First-principles data

Zn2SnGeO6 in No. 146, +1.5% biaxial strain in the (0001) plane by r²SCAN => me* 0.20 m₀